| formula | system | functional | remark | ⁹¹Zr quadrupole coupling constant CQ [MHz] | Voronoi spin population of the atom [electrons] |
|---|---|---|---|---|---|
| baddeleyite (zirconium oxide) | zirconium vacancy (V_{Zr}), charge -1, spin 1/2, about C1 symmetry, nucleus: Zr with 7 O at 1.92 to 2.75 Å, 2.75 Å from the atom with the most spin | r²SCAN on HSE06 geometries | the state is in doubt | -64.7 | -0.005 |